Within HSE06+D3(BJ), SiSbH in P3m1 is found to have a calculated band gap E_g of 2.0 eV.

NaAg2ScCl6 in R3 was studied in r2SCAN meta-GGA (remark: doubtful), where its average electron effective mass equals 3.00 m_e.

Within DFT (PBEsol), RbLiCdO2 in C2/m is found to have a bulk modulus B_0 of 51 GPa.

Within MACE-MPA-0 (machine-learned potential), MgAl2Se4 in Cccm (remark: without LO-TO splitting) is found to have an ω_max(Γ) of 399 cm^-1.